First-principles data

| formula | symmetry | case | functional | remark | result |
|---|---|---|---|---|---|
| gaseous SrCp | - | name: (cyclopentadienyl)strontium | ωB97X-D3(BJ) | - | Hirshfeld charge on the Sr atom 0.40 e; Hirshfeld charge on the cyclopentadienyl ligand -0.40 e; Hirshfeld spin population on the Sr atom 0.94; Hirshfeld spin population on the cyclopentadienyl ligand 0.06 |
| hydrogen at the coincidence-lattice interface of copper (111) with the nitrogen-terminated (0001) face of WC-type TaN | - | Cu replaced by a solute atom 1.8 Å from the interface, coverage one solute per 0.66 nm², 4 and 3 surface cells matched, relative rotation 30°, TaN strained -0.6% and -0.6% | DFT (r2SCAN) | not checked against measurements; an idealized interface, with no sites tried inside the TaN; the solute relaxes over 1 Å off that site | segregation energy from an interstitial site in bulk Cu (negative if bound) 0.20 eV |
| tin on the gallium site near the interface of a-Al2O3 on a-InGaZnO4 | - | 6.9 angstroms inside the InGaZnO4 (amorphous) from interface 1 | HISS | one site in one model; shallow levels aren't counted | stable charge across the gap of amorphous InGaZnO4 1 e |
| a-SiO2 with an OH site density of 4.1 sites/nm² | - | MoOF4 adsorbed on a full inhibitor layer of acetic acid (bound by AcOH + OH* → C2H3O2* + H2O; 3.4 per nm²), surface cell area 1.45 nm², p = 10 Pa | transition-state theory on rev-vdW-DF2//r2SCAN+rVV10 | not checked against measurements; one patch of a glass that a learned potential made; the slab has a lower form; with estimated vibrations | log10 of the equilibrium fractional coverage by the intact molecule, ignoring reactions (400 °C) -7.3 |
| hydroxylated monoclinic ZrO2(-111), with 4.5 bridging OH per nm² | - | reaction O-[C3H9Si]* + MoCl5 → O-MoCl4* + [C3H9Si]Cl at a full inhibitor layer of (dimethylamino)trimethylsilane (bound by SiMe3(NMe2) + H* → SiC3H9* + C2H7N; 3.0 per nm²), 1.33 nm² cell | rev-vdW-DF2//r2SCAN+rVV10 | not checked against measurements; a surface atom is drawn up, over an unknown barrier; other bonds change too | reaction energy (from the separated reactants to the adsorbed products) -1.38 eV; reaction energy (from the separated reactants to the separated products) -1.11 eV |
| the aqueous cleavage of the Si-N bond of Si(NH2)3-NHSi(CH3)3 (a cluster model of SiCN) by water (helped by H3PO4) | - | 3 further explicit waters, etchant at 1 mol/L, associative path | ωB97M-V/C-PCM//B3LYP-D4 | this method missed its lab check; the change with temperature is unreliable; the vibrations don't confirm a saddle; probably overstates the barrier, as another protonated group would leave first; ωB97M-V's Si-N barriers are far below those from measured etch rates | log10 of the Eyring rate per bond in s⁻¹ (80 °C, 1 mol/L of etchant) -0.2; log10 of the Eyring rate per bond in s⁻¹ (160 °C, 1 mol/L of etchant) 2.3 |
| m-hafnium dioxide | - | S at the O position, 3-fold Hf-coordinated O site, mean distance 2.08 Å, total magnetic moment 0 μB for q = +8 and 1 μB for q = +7 | HISS | it has rearranged away from the named sites; the same atoms are lower as another defect; one charge is never the lowest (negative U); an unsure charge correction; the carrier changes its orbital on the way; one vibration describes it poorly; the host also self-traps holes; such barriers missed their lab check, and real ones can be far lower | classical capture barrier from the configuration-coordinate curves (hole capture at charge +7) 0.24 eV; Marcus capture barrier (hole capture at charge +7) 0.10 eV |
| β-trisilicon tetranitride | - | Pt at the Si position, charge -3, spin 1/2, about C1 symmetry, nucleus: N with 3 Si at 1.72 to 1.77 Å, 3.13 Å from the atom with the most spin | r2SCAN on HSE06 geometries | in a test radical the isotropic part was over 25% off the all-electron value | isotropic ¹⁴N hyperfine coupling a 8.35 MHz; axial ¹⁴N hyperfine coupling b (A∥ = a + 2b) 1.79 MHz |
| Si(100)-(2×1) surface with every surface dimer terminated by one H per atom | - | etch step H(g) → H (on its neighbour Si), with the surface's Si-Si parted (the first reaction of H• near the Ge-Si back bond of (*Si)2(*SiH)GeH; Ge in place of the reacting Si atom), surface unit cell of 1.18 nm² | r2SCAN+rVV10 | - | length of the new Si-H bond in the product 1.51 Å |
| transition state of the gas-phase abstraction Ru(C6H6)(chd) + Cl → Ru(cyclo[CH2CHCHCHCHCH])(C6H6) + HCl | - | doublet path; chd: 1,3-cyclohexadiene | ωB97X-D3(BJ) | - | magnitude of the imaginary frequency 846 cm-1; total Hirshfeld charge on the first reactant's atoms 0.38 e; net spin population on the first reactant's atoms 0.83 |
| zinc-blende InP | F-43m | O on P's site next to O on P's site, in its lowest form at each charge | hybrid DFT (HSE06) | - | transition level above the valence band top at a hydrostatic volume change of -1.5% (+2/0) 0.612 eV; transition level above the valence band top at a hydrostatic volume change of +1.5% (+2/0) 0.713 eV; transition level above the valence band top at -2% biaxial strain in the (001) plane in the most favourable orientation (+2/0) 0.520 eV; transition level above the valence band top at +2% biaxial strain in the (001) plane in the most favourable orientation (+2/0) 0.602 eV; transition level above the valence band top at -1% strain under uniaxial stress along [110] in the most favourable orientation (+2/0) 0.595 eV; transition level above the valence band top at +1% strain under uniaxial stress along [110] in the most favourable orientation (+2/0) 0.646 eV |
| a single Ru adatom on one layer of pseudomorphic Ni on Cu(111) | - | - | transition-state theory on r2SCAN+rVV10 with PBEsol's prefactor | not checked against measurements; the added element's arrangement is assumed; only a scale, as the barrier is under 3 kT | rate per path of hopping in the easiest direction (250 °C) 2.7e+11 s⁻¹; rate per path of hopping in the easiest direction (400 °C) 4.6e+11 s⁻¹ |
| a-TiO2 with an OH site density of 4.1 sites/nm² | - | H2O adsorbed on a full inhibitor layer of acetylacetone (enol) (bound by Hacac + OH* → C5H7O2* + H2O; 2.0 per nm²), 1.46 nm² surface unit cell | HSE06-D3(BJ)//r2SCAN+rVV10 | r2SCAN+rVV10 missed its lab check on layers' densities and losses; one patch of a glass that a learned potential made | molecular adsorption energy (negative if bound) -0.65 eV |
| La7Ir3 | P63mc | r2SCAN structure | LAK + Boltzmann transport with a constant mean free path | not checked against measurements | transverse orbital magnetoresistance Δρ/ρ (averaged over three axes, with field times mean free path at 100 T nm) 6.9 %; transverse orbital magnetoresistance Δρ/ρ (averaged over three axes, with field times mean free path at 1000 T nm) 160 %; longitudinal orbital magnetoresistance Δρ/ρ (averaged over three axes, with field times mean free path at 100 T nm) 2.5 %; longitudinal orbital magnetoresistance Δρ/ρ (averaged over three axes, with field times mean free path at 1000 T nm) 33 % |
| reaction Al(C2H5)3* + Ti(N(CH3)2)2Cl2* → Al(C2H5)3Cl* + Ti(N(CH3)2)2Cl* on Al-terminated Al3Ti(110) | - | - | harmonic transition-state theory on r2SCAN+rVV10//rev-vdW-DF2 | the same calculation in rev-vdW-DF2 missed its lab check on barriers; the program warned about an electronic state; close to its periodic image, so may depend on the cell's size; a lower path, on which other bonds change too, may exist; a reactant or product has no intact minimum | log10 of the backward rate constant in s⁻¹ (300 °C, per site at unit coverages) 1.9 |
| amorphous multicomponent oxide with In, Ga and Zn cations in a mole ratio of 1:3:6 | - | H atom (neighbours Ga at 1.77 Å (which has 3 O), Zn at 1.86 Å (3 O), Zn at 2.02 Å (3 O); nearest O at 2.70 and 2.73 Å) at an O vacancy holding one H (charge 0; as H on metal; the missing O was bonded to 1 Ga and 3 Zn; nearest metals Ga at 1.8 Å, Zn at 1.9 Å, Zn at 2.2 Å, Zn at 2.7 Å and Zn at 3.3 Å) | DFT (r2SCAN) | not checked against measurements; a learned potential made the glass; this form is never the stable one in HSE06 | isotropic ¹H hyperfine coupling 4.7 MHz; principal ¹H hyperfine value (smallest in size) 3.9 MHz; principal ¹H hyperfine value (middle in size) 4.0 MHz; principal ¹H hyperfine value (largest in size) 6.2 MHz |